C3H5N7O5 (P21) was studied in HSE06, where its calculated bandgap equals 4.6 eV.
Within GW (G0W0 from r²SCAN), Ca3In2As4 (Pnnm) is found to have a calculated bandgap of 1.1 eV.